Computed values

near-interface Si dangling bond with three O back-bonds at SiO$_{2}$/Si(110), 4.3 Å into the amorphous SiO2 from interface 2, total charge 0, reaction: Si• + H2 → Si-H + H
functional: RPBE
remark: one path at one site in one model; the same calculation in HSE06 missed its lab check
energy of the separated products relative to the separated reactants: 0.53 eV